Computed values

amorphous LaAlO3, reaction La-O + HF → La-F + H-O of one molecule with one La-O bond, at one 2.79 Å bond picked for a low transition state, with the attacked La bonded to 6 O, and the leaving O to 4 La at angles of 87°, 127° and 130° to the bond, before the molecule comes by r²SCAN+rVV10 (remark: a learned potential made the glass) -> Bader charge of the attacked La 2.12 e, Bader charge of the leaving O -1.36 e
amorphous-phase La2Si2O7, reaction La-O + HF → La-F + H-O of one molecule with one La-O bond, at one 2.46 Å bond picked as typical, with the attacked La bonded to 6 O, and the leaving O to 1 Si and 2 La at angles of 120° and 132° to the bond, before the molecule comes by r²SCAN+rVV10 (remark: a learned potential made the glass) -> Bader charge of the attacked La 2.26 e, Bader charge of the leaving O -1.54 e